Calculated properties

* transition state of the gas-phase abstraction MoH2Cp2 + OH → MoHCp2 + H2O, on the doublet potential energy surface: ωB97X-D3(BJ) r_Mo–H (breaking bond) 1.68 Å, Mo–H Mayer BO (bond being broken) 0.82, distance between the O and H atoms of the bond being made 2.20 Å, Mayer bond order of the forming O-H bond 0.05
* reactant complex of the gas-phase reaction MoH2Cp2 + Si(OH)(OSiH3)3 → MoHCp2(OH) + SiH(OSiH3)3, singlet; second reactant: a molecular model of a lone silanol; surface modeled: silica: ωB97X-D3(BJ) d(Mo–H) for the bond broken by the reaction 1.67 Å, Mayer bond order of the Mo–H bond broken in the reaction 0.80, d(Si–O) for the bond broken by the reaction 1.62 Å, Mayer bond order of the Si–O bond broken in the reaction 1.32, Mo-O bond distance (bond that forms during the reaction) 3.61 Å, Mayer bond order (MBO) of the Mo–O bond created during the reaction 0.00
* gaseous MoH2Cl2, name: dichlorodihydridomolybdenum: ωB97X-D3(BJ) Mo–H interatomic distance (central atom to ligand) 1.671 Å, Mo–Cl interatomic distance (central atom to ligand) 2.225 Å, angle Cl-Mo-Cl 122 °, chlorine–molybdenum–hydrogen angle 108 °, angle H-Mo-H 101 °
* the reactant complex of the gas-phase reaction MoH2Cp2 + SiH3NHSiH3 → MoH(N(SiH3)2)Cp2 + H2, singlet; second reactant: a molecular model of an imide bridge; surface modeled: silicon nitride: ωB97X-D3(BJ) d(Mo–H) for the bond broken by the reaction 1.68 Å, Mayer bond order of the Mo–H bond broken in the reaction 0.82, d(H–N) for the bond broken by the reaction 1.02 Å, Mayer bond order of the H–N bond broken in the reaction 0.86, Mo-N bond distance (bond that forms during the reaction) 3.76 Å, Mayer bond order (MBO) of the Mo–N bond created during the reaction 0.00
* exchange reaction MoCl4(g) + BH3(g) → MoHCl3(g) + BH2Cl(g): ωB97X-D3(BJ) length of the newly formed Mo–H bond in the first product 1.65 Å, Mo–H Mayer bond order in the first product (new bond) 0.98, q_Mo (Hirshfeld, product 1) 0.57 e
* gaseous MoHF2, name: difluorohydridomolybdenum: ωB97X-D3(BJ) Mo–H distance 1.715 Å, Mo–F interatomic distance (central atom to ligand) 1.856 Å, angle F-Mo-F 127 °, fluorine–molybdenum–hydrogen angle 117 °